Computed values

SevenNet-l3i5 (machine-learned potential) run on CdZn₃S₂O₂ [No. 38] finished: bulk elastic modulus = 72 GPa
PET-MAD-S 1.6 (machine-learned potential) run on In₃Ga₂P₃As₂ [No. 8] finished: bulk elastic modulus = 64 GPa